DFT results

When BiNa₂O₆Ta (R3, #146) is calculated with HSE06, the calculated widest gap near the Fermi level is 2.747 eV and the calculated gap between filled and empty levels is 2.747 eV.
When sulfur on the selenium site in Sb₂Se₂Te (R3̄m, #166) (1 in 14) is calculated with B3PW91, the calculated widest gap near the Fermi level is 1.143 eV and the calculated gap between filled and empty levels is 1.143 eV.
We ran DD-RSH-CAM on barium on the cesium site (14-fold site) in As₂Cs₅Cu (R3̄m, #166) (1 in 20) (remark: doubtful) and found that its calculated widest gap near the Fermi level is 0.694 eV.
We ran PBE0-1/3 on C₄Si₃Ti (P3m1, #156) and found that its calculated widest gap near the Fermi level is 2.741 eV and its calculated gap between filled and empty levels is 2.741 eV.